First-principles data

## Ba2TiSe4 (1 0 0) surface in I4/mmm, #139, film thickness 7.4 Å
HSE results
remark: doubtful: the cell's symmetry or starting geometry may have kept it from a lower structure
E_vac − E_VBM: 4.47 eV

## Sc4InAl, (11-20)-cut slab, ca. 7 Å thick
HSE results
computed VBM–CBM gap: 0.00 eV

## HfSiC2 (0 1 0) surface in Pmc21, #26, film thickness 12.4 Å
HSE results
electron affinity: 3.01 eV

## Ti3Mo2Al in P4/mmm, neutral N interstitial, 24-atom cell
vdW-DF3-opt1 results
N(E) within ~0.4 eV of EF: 0.924 states/eV per atom

## Ti4VPd3 in P4/mmm, (110) surface, 6.1 Å film
GGA-PBEsol results
remark: doubtful: the average over energy may be far from the value at the Fermi level itself, and can even change the other way
N(E) within ~0.2 eV of EF: 1.247 states/eV per atom

## Rh5In6 in Immm, (001) surface, 13.6 Å film
HSEsol results
remark: doubtful: it includes the strain energy of another functional's geometry
surface energy per unit area: 1.36 J m-2

## ScZnCrO4 in Imma, S substituting for O (next to 2 Cr, 1 Sc and 1 Zn), 1 in 16
DFT-LDA results
total spin moment per cell: 0.000 μB
maximum spin magnetic moment on a single atom: 2.230 μB

## CaGa4O7 in C2/c, Re substituting for Ga (site 2 of 2), 1 in 8
SevenNet-0 (machine-learned potential) results
substitution energy: 4.41 eV

## CoNi3GeSi3 in R3, Al substituting for Ge, 1 in 4
r²SCAN results
substitution energy: -1.76 eV

## SrCuF4 in I4/mcm, neutral F vacancy, 24-atom cell
HSE results
remark: doubtful
computed largest eigenvalue gap in the neighborhood of the Fermi level: 1.733 eV

## RuPt in P-6m2
SevenNet-l3i5 (machine-learned potential) results
cell volume per atom: 14.9 Å^3/atom

## Ni5Sn3 in Cmmm, #65
GGA-PBEsol results
cell volume per atom: 13.9 Å^3/atom

## V3Ir4Al8 in Pm-3m, neutral Al interstitial, 30-atom cell
MS-PBEl results
N(E) within ~0.4 eV of EF: 0.381 states/eV per atom
spin polarization near the Fermi level: 33.39 %
total spin moment per cell: 16.43 μB
maximum spin magnetic moment on a single atom: 2.244 μB

## TiIr7 in Fm-3m, Rh substituting for Ir (next to 10 Ir and 2 Ti), 1 in 28
HSE results
N(E) within ~0.4 eV of EF: 0.527 states/eV per atom

## SrLaIr4Ge4 in P4/mmm, neutral Ir-on-Ge antisite (site 1 of 2), 30-atom cell, from the pure elements
DFT-LDA results
remark: doubtful: it includes the strain energy of another functional's geometry
defect formation energy: 1.25 eV

## CsUAuSe3 (1 1 0) surface in Cmcm, #63, film thickness 8.0 Å
r²SCAN results
maximum spin magnetic moment on a single atom: 2.147 μB